First-principles data

Cs2NbBr2I4 in C2/m by PET-OMat-S (machine-learned potential) (remark: without LO-TO splitting) -> highest-frequency Γ mode without LO–TO splitting 230 cm^-1
VTiO$_{4}$ in I4$_{1}$md by MACE-MPA-0 (machine-learned potential) (remark: without LO-TO splitting) -> highest-frequency Γ mode without LO–TO splitting 739 cm^-1